HISS+SOC run on InPd4Sb3, (010) film, about 11 Å thick (on the ordered crystal's own axes), with As for the outermost Sb finished: density of states N(E) averaged over approximately E_F ± 0.2 eV = 0.377 states/eV per atom
PBEsol run on RbClF [I4/mmm] (remark: doubtful) finished: harmonic mean of the directional hole effective masses = 3.437 mₑ
HSE06 run on V5Ru6Si [Cmmm], (010) surface, 12.7 Å film (remark: doubtful: it includes the strain energy of another functional's geometry) finished: surface energy = 2.71 J m-2
MACE-MPA-0 (machine-learned potential) run on Hf2 N1 Zn1 [R-3m], (11-20) facet, slab thickness = 9.6 Å finished: surface energy = 1.75 J m-2
r2SCAN+SOC run on In1 Pd2 Ti1 [P6_3/mmc], (10-10) facet, slab thickness = 11.4 Å finished: work function Φ = 4.47 eV
LDA run on high-pressure clinoenstatite (MgSiO3) [C2/c], Ga substituting for Mg (site 1 of 2), 1 in 12 finished: net spin magnetisation per cell = 0.982 μB, highest spin magnetic moment among all atomic sites = 0.430 μB
r2SCAN run on Ag6 Ge1 O8 S1 [I4_1/amd], gold at the silver position (5-fold site), 1 of 12 replaced finished: a = 6.978 angstrom, c = 18.38 angstrom, mean dopant–neighbour distance over the 2 closest atoms = 2.036 angstrom, volumetric strain based on volume per atom = 0.344 %
r2SCAN+D3(BJ) run on Lu2O3 [R-3c], (10-11) surface, 9.2 Å film finished: IP = 5.21 eV
PBEsol run on In7 Pd2 Sc1 [I4/mmm], (100) facet, slab thickness = 9.0 Å finished: surface energy = 0.92 J m-2
LDA run on Ag2 Cu21 Ir1 [P2/m] finished: density of states N(E) averaged over approximately E_F ± 0.4 eV = 0.323 states/eV per atom
PBEsol run on Mn4 Si2 Y1 [Cmmm] finished: elastic-constant Debye temperature T_D = 623.0 K
WC run on Si1 Ti3 [Cmcm] finished: density of states N(E) averaged over approximately E_F ± 0.4 eV = 1.025 states/eV per atom